Calculated properties

Pt5Mn (Cmmm, orthorhombic), -2% biaxial strain in the (010) plane; DFT-PBEsol; lowest zone-center optical phonon frequency (negative if imaginary) 95.58 cm^-1
Ta3Ti5 (P4/mmm); DFT-PBEsol (remark: doubtful: it relaxed to a cell whose proportions differ from the given one's by over 8%); lowest zone-center optical phonon frequency (negative if imaginary) 48.80 cm^-1
InGaS3 (P21/m); rVV10; bulk modulus B0 29 GPa
VTlCs2Se4 (I-42m, tetragonal), at 1 GPa; PBEsol+U; computed electronic band gap 1.8 eV
Ti4SeS (P-6m2, hexagonal); DFT-HSE06; computed electronic band gap 0.0 eV
InTi5 (P-62m, hexagonal), +0.5% biaxial strain in the (0001) plane; SevenNet-l3i5 (machine-learned potential) (remark: without LO-TO splitting); highest Γ-point phonon frequency 194 cm^-1
BiCa4Te2Br (I4/mmm, tetragonal), at 2 GPa; MACE-MPA-0 (machine-learned potential); volume per atom 31 A^3/atom
NbCaSbO6 (Cm, monoclinic); DFT-PBEsol; shear sound speed (polycrystalline) 3.169 km s⁻¹; θD from the mean sound velocity 438.5 K
LiTlC (F-43m); DFT-r2SCAN; volume per atom 14 A^3/atom
BiSeBr (P63mc, hexagonal), +2.25% biaxial strain in the (0001) plane; r²SCAN+D3(BJ); volume per atom 32 A^3/atom
AuLaTe2 (C2/m, monoclinic); LDA (VWN); computed min. direct gap 0.841 eV
GaMoHf (P4/nmm, tetragonal); TM; volume per atom 17 A^3/atom